strained cells' levels (r²SCAN, without spin-orbit coupling) predicts that chalcopyrite CdSnP2 in I-42d has a holes' deformation potential of 1.4 eV. strained cells' levels (r²SCAN, without spin-orbit coupling) predicts that kochkarite (PbBi₄Te₇) in P-3m1 has a holes' deformation potential of 4.8 eV. strained cells' levels (r²SCAN, without spin-orbit coupling) predicts that IrTe₆I₃ in R-3c has a holes' deformation potential of 2.0 eV. strained cells' levels (r²SCAN, without spin-orbit coupling) predicts that AgZn₂GaSe₄ in I-42m has a holes' deformation potential of 2.1 eV. strained cells' levels (r²SCAN, without spin-orbit coupling) gives Cu₂ZnSiTeS₃ in Cm a holes' deformation potential of 1.9 eV. strained cells' levels (r²SCAN, without spin-orbit coupling) predicts that Ge₂SiSe₆ in C2/c has a holes' deformation potential of 1.6 eV. strained cells' levels (r²SCAN, without spin-orbit coupling) predicts that MgAl₂SiN₄ in Pmn2₁ (temperature: 900, bands: hse06, carriers: holes, doping: 19) has a holes' deformation potential of 3.6 eV. strained cells' levels (r²SCAN, without spin-orbit coupling) predicts that SnP2Se3S3 in R3 has a holes' deformation potential of 1.6 eV. strained cells' levels (r²SCAN, without spin-orbit coupling) gives KBaSb in P-62m a holes' deformation potential of 2.6 eV. strained cells' levels (r²SCAN, without spin-orbit coupling) predicts that Sn2P2Se6 in P21/c has a holes' deformation potential of 2.2 eV. strained cells' levels (r²SCAN, without spin-orbit coupling) predicts that CdGaSbS in R3m has a holes' deformation potential of 3.2 eV. strained cells' levels (r²SCAN, without spin-orbit coupling) predicts that NaTlTe in P4/nmm has a holes' deformation potential of 2.2 eV. strained cells' levels (r²SCAN, without spin-orbit coupling) gives Ba₃TaSb₃O in Pnma a holes' deformation potential of 1.3 eV. strained cells' levels (r²SCAN, without spin-orbit coupling) gives ordered Mg₀.₂₅Hg₀.₇₅S in P-43m a holes' deformation potential of 1.6 eV. strained cells' levels (r²SCAN, without spin-orbit coupling) gives ordered MgSe₀.₇₅S₀.₂₅ in R3m a holes' deformation potential of 2.9 eV. strained cells' levels (r²SCAN, without spin-orbit coupling) predicts that cubic boron arsenide in F-43m has a holes' deformation potential of 4.5 eV. strained cells' levels (r²SCAN, without spin-orbit coupling) gives Zn₄(P₂S₆)₃ in C2/m a holes' deformation potential of 1.1 eV. strained cells' levels (r²SCAN, without spin-orbit coupling) gives CaBi₄O₉ in P2/c a holes' deformation potential of 2.0 eV. strained cells' levels (r²SCAN, without spin-orbit coupling) gives KLiTe in P4/nmm a holes' deformation potential of 1.8 eV. strained cells' levels (r²SCAN, without spin-orbit coupling) gives As₂Te₂Se in R-3m a holes' deformation potential of 2.8 eV. strained cells' levels (r²SCAN, without spin-orbit coupling) gives ordered Mg₀.₂₅Cd₀.₇₅Se in P-43m (temperature: 600, bands: hse06, carriers: holes, doping: 19) a holes' deformation potential of 1.1 eV. strained cells' levels (r²SCAN, without spin-orbit coupling) predicts that BaZnS₂ in Pnma has a holes' deformation potential of 3.4 eV. strained cells' levels (r²SCAN, without spin-orbit coupling) gives TlInS2-III in P63/mmc a holes' deformation potential of 2.5 eV. strained cells' levels (r²SCAN, without spin-orbit coupling) predicts that CuGa₃P₂Se₂ in P-4m2 (temperature: 600, bands: hse06, carriers: holes, doping: 19) has a holes' deformation potential of 1.8 eV.